DFT results

formula & system & method & remark & result \\
\hline
the reaction CH2CH* → C2H2* + H* on Si-terminated Mo5Si3(110) & - & r2SCAN+rVV10//rev-vdW-DF2 & the same calculation in rev-vdW-DF2 missed its lab check; the barrier may be too low, as DFT didn't follow the whole path & ETS − EIS, with the adsorbed reactant as initial state 0.70 eV \\
the reaction CH3CCH2* → CH3CCH* + H* on Si-terminated C49-TiSi2(021) (axes a < c < b) & - & r2SCAN+rVV10//rev-vdW-DF2 & the same calculation in rev-vdW-DF2 missed its lab check & ETS − EIS, with the adsorbed reactant as initial state 0.56 eV \\
Ir(C2H4)2* dissociation into Ir(C2H4)* and C2H4* on Ir(111) & - & rev-vdW-DF2 & this method missed its lab check & ETS − EIS, with the adsorbed reactant as initial state 0.26 eV \\
loss of one O atom from adsorbed CCO to the Ru(0001) surface, leaving C2* and O* & - & rev-vdW-DF2 & this method missed its lab check & ETS − EIS, with the adsorbed reactant as initial state 1.95 eV \\
the reaction Pt(MeCp)(CH3)3* → Pt(cyclo[C(CH2)CHCHCHCH])(CH3)3* + H* on Si-terminated PtSi(011) (axes b < a < c) & - & optB88-vdW//rev-vdW-DF2 & the same calculation in rev-vdW-DF2 missed its lab check & ETS − EIS, with the adsorbed reactant as initial state 0.86 eV; transition-state energy relative to the gas-phase reactant -0.26 eV \\
cyclo[CH2CH2CH2CH2CH](ads) → cyclo[CH2CH2CH2CHCH](ads) + H(ads) over Si-terminated NiSi2 (111) & - & optB88-vdW//rev-vdW-DF2 & the same calculation in rev-vdW-DF2 missed its lab check & ETS − EIS, with the adsorbed reactant as initial state 1.52 eV \\
bond-scission step acac(ad) → CH3C(O)CHC(CH2)O(ad) + H(ad) on the Mo(321) facet & acac: acetylacetonate & optB88-vdW//rev-vdW-DF2 & the same calculation in rev-vdW-DF2 missed its lab check & ETS − EIS, with the adsorbed reactant as initial state 0.42 eV \\
loss of one H atom from adsorbed CH2C(CH)OH to the Rh(111) surface, leaving CH2C(CH)O* and H* & - & optB88-vdW//rev-vdW-DF2 & the same calculation in rev-vdW-DF2 missed its lab check & ETS − EIS, with the adsorbed reactant as initial state 0.88 eV \\
reaction SiClOC(CH3)(CHC(CH3)(O))* → acac* + SiCl* on Ni/Si-terminated NiSi(010) (axes b < a < c) & acac: acetylacetonate & r2SCAN+rVV10//rev-vdW-DF2 & the same calculation in rev-vdW-DF2 missed its lab check & ETS − EIS, with the adsorbed reactant as initial state 0.47 eV \\
dissociation of adsorbed SiH3F into SiH2F* and H* on Si-terminated t-MoSi2(112) (tetragonal) & - & r2SCAN+rVV10//rev-vdW-DF2 & the same calculation in rev-vdW-DF2 missed its lab check & ETS − EIS, with the adsorbed reactant as initial state 0.31 eV; transition-state energy relative to the gas-phase reactant 0.01 eV \\
reaction Ta(N(CH3)2)4(NH)* → Ta(HN(CH3)2)(N(CH3)2)3N* on N-terminated ε-TaN(10-11) & - & rev-vdW-DF2 & this method missed its lab check & ETS − EIS, with the adsorbed reactant as initial state 0.67 eV \\
the reaction SiBr2N(CH3)2* → SiBrN(CH3)2* + Br* on Si-terminated TaSi2(10-12) & - & optB88-vdW//rev-vdW-DF2 & the same calculation in rev-vdW-DF2 missed its lab check & ETS − EIS, with the adsorbed reactant as initial state 0.39 eV \\
surface reaction CCHCHC(ads) → CHCHC(ads) + C(ads) on aluminum-terminated γ-TiAl(110) & - & rev-vdW-DF2 & this method missed its lab check & ETS − EIS, with the adsorbed reactant as initial state 1.51 eV \\
HI(a) → H(a) + I(a) dissociation step on the Si-terminated NbSi2(10-12) facet & - & r2SCAN+rVV10//rev-vdW-DF2 & the same calculation in rev-vdW-DF2 missed its lab check; the surface itself rearranges; the top lies below the separated reactants or products & ETS − EIS, with the adsorbed reactant as initial state -0.03 eV; transition-state energy relative to the gas-phase reactant -0.42 eV \\
surface reaction Rh(CH2CHCH2)2_ads → Rh(CH2CHCH2)_ads + CH2CHCH2_ads at the Al/Rh-terminated (110) surface of RhAl & - & r2SCAN+rVV10//rev-vdW-DF2 & the same calculation in rev-vdW-DF2 missed its lab check & ETS − EIS, with the adsorbed reactant as initial state 0.77 eV \\
reaction Mo(N(CH3)2)2(NH3)* → Mo(N(CH3)2)(NH3)* + N(CH3)2* on Mo/N-terminated β-Mo2N(001) & - & r2SCAN+rVV10//rev-vdW-DF2 & the same calculation in rev-vdW-DF2 missed its lab check & ETS − EIS, with the adsorbed reactant as initial state 1.11 eV \\
splitting of Al(C2H5)3Cl* into Al(C2H5)2Cl* and C2H5* on the Al3Ti(110) surface with aluminum as the outermost layer & - & r2SCAN+rVV10//rev-vdW-DF2 & the same calculation in rev-vdW-DF2 missed its lab check; an earlier saddle may be higher; only an estimate, as no saddle converged; further bonds break past the saddle & ETS − EIS, with the adsorbed reactant as initial state 0.33 eV \\
cyclo[C(CHCH3)CHCHCHCH](ads) → cyclo[C(CHCH2)CHCHCHCH](ads) + H(ads) over Al-terminated RuAl (100) & - & rev-vdW-DF2 & this method missed its lab check & ETS − EIS, with the adsorbed reactant as initial state 1.31 eV; transition-state energy relative to the gas-phase reactant -1.33 eV \\
the reaction cyclo[CCCHCHCCCHCH]* → CHCHCCCHCHCC* on Al/Ir-terminated IrAl(110) & - & r2SCAN+rVV10//rev-vdW-DF2 & the same calculation in rev-vdW-DF2 missed its lab check & ETS − EIS, with the adsorbed reactant as initial state 2.10 eV \\
AlH3* → AlH2* + H* on the Al-terminated Al3Ta(110) surface & - & optB88-vdW//rev-vdW-DF2 & the same calculation in rev-vdW-DF2 missed its lab check; the top lies below the separated reactants or products & ETS − EIS, with the adsorbed reactant as initial state 0.58 eV; transition-state energy relative to the gas-phase reactant -1.51 eV \\
SiBrCl3* → SiBrCl2* + Cl* on the Si-terminated Mo3Si(110) surface & - & r2SCAN+rVV10//rev-vdW-DF2 & the same calculation in rev-vdW-DF2 missed its lab check; an adsorbed state has a lower form, perhaps behind a barrier; DFT didn't follow the whole path & ETS − EIS, with the adsorbed reactant as initial state 0.28 eV \\
cyclo[C(CH2CH3)(SiH)CHCHCHCH](ads) → cyclo[C(CH2CH3)(Si)CHCHCHCH](ads) + H(ads) over Si-terminated CoSi2 (111) & - & rev-vdW-DF2 & this method missed its lab check & ETS − EIS, with the adsorbed reactant as initial state 0.97 eV \\
the reaction CH3CH(C)NC(CH3)O* → CH3C(O)N* + CH3CHC* on Co(0001) & - & r2SCAN+rVV10//rev-vdW-DF2 & the same calculation in rev-vdW-DF2 missed its lab check & ETS − EIS, with the adsorbed reactant as initial state 0.70 eV \\
dissociation of adsorbed SiCl3CH3 to adsorbed CH3 and SiCl3 on Si-terminated TiSi(210) (lattice constants b < c < a) & - & r2SCAN+rVV10//rev-vdW-DF2 & the same calculation in rev-vdW-DF2 missed its lab check; a lower path, on which other bonds change too, may exist & ETS − EIS, with the adsorbed reactant as initial state 2.21 eV; transition-state energy relative to the gas-phase reactant 1.57 eV \\